DFT results

With r2SCAN+rVV10, we obtain for the (11-22) surface of Zn2GeTe4 in P-3m1 a surface energy of 0.26 J/m2.